Compound, Symmetry, System, Functional, Average lateral strain [%]
In6AlSb7, R3m, -2% uniaxial strain along [0001], r2SCAN meta-GGA, 0.469
PbTe, P63/mmc, +1% uniaxial strain along [0001], HSE06 hybrid DFT, -0.368
CuZnO₂, "P3m1, no. 156", +1% uniaxial strain along [1-100], r2SCAN meta-GGA, -0.395
CuFeBi, P4/nmm, +1.6% uniaxial strain along [001], DFT (PBEsol), -0.417
RbVBr₃, "P6₃/mmc, no. 194", -1.5% uniaxial strain along [1-100], r2SCAN meta-GGA, 0.346
VHfCN, "R3m, no. 160", +1.5% uniaxial strain along [1-100], r2SCAN meta-GGA, -0.336
Mn₄Si₇, "P4̄c2, no. 116", -0.8% uniaxial strain along [001], r2SCAN meta-GGA, 0.159
Pt₂In₃, "P3̄m1, no. 164", -3% uniaxial strain along [11-20], r2SCAN meta-GGA, 1.144
UCoGa₅, "P4/mmm, no. 123", +2% uniaxial strain along [001], r2SCAN meta-GGA, -0.528
ordered Zn₀.₅Cd₀.₅Te, "P4̄m2, no. 115", +1.5% uniaxial strain along [110], r2SCAN meta-GGA, -0.557
delafossite RhPdO₂, -, -0.8% uniaxial strain along [0001], r2SCAN meta-GGA, 0.354
La₂Au₆Al, "P3̄m1, no. 164", -0.8% uniaxial strain along [0001], r2SCAN meta-GGA, 0.364